rev-vdW-DF2 predicts that Al(iPrNC(CH3)NiPr)(CH₃) on Al-terminated NiAl(100) (iPr-amd: N,N'-diisopropylacetamidinate) has a longest C-N bond length within the adsorbate of 1.57 Å.
rev-vdW-DF2 predicts that Ru(Me-amd)(CO) adsorbed on Al/Ru-terminated RuAl(110) (Me-amd: N,N'-dimethylacetamidinate) has a longest C-N bond length within the adsorbate of 1.48 Å, a longest Ru-C bond length within the adsorbate of 2.38 Å, a C-C bond length within the adsorbate of 1.52 Å, a Ru-N bond length within the adsorbate of 2.09 Å and a C-O bond length within the adsorbate of 1.25 Å.
rev-vdW-DF2 predicts that Cu(dmap)2 adsorbed on Al/Cu-terminated θ-CuAl2(101) (dmap: 1-dimethylamino-2-propoxide) (remark: a bond is so stretched that an adsorbate may be little more than its pieces; some starts fell apart, so it may be short-lived) has a longest C-N bond length within the adsorbate of 1.50 Å and a Cu-N bond length within the adsorbate of 2.09 Å.